Randomly distributed substitutional P on Co sites in cobalt [#194] (6.2 per 100 lattice sites, begun with parallel moments) was studied in LDA on PBEsol geometries, where its average local moment magnitude equals 1.29 μ_B and its largest local magnetic moment magnitude equals 1.53 μ_B.